Simulation summary

## free-standing (111) slab of polar orthorhombic (Pca21) Hf<sub>0.5</sub>Zr<sub>0.5</sub>O<sub>2</sub> with 5 cation layers, [001] polar axis, layer-by-layer Hf/Zr ordering, biaxial strain ε = +1.5%, adsorbate-free
PBEsol on r²SCAN+rVV10 geometries results
remark: not checked against measurements
bulk energy difference ΔE (equally strained parent crystal minus unstrained monoclinic P21/c): 73.9 meV per cation
vacuum level offset ΔE<sub>vac</sub> (positive polar face minus negative polar face): -1.16 eV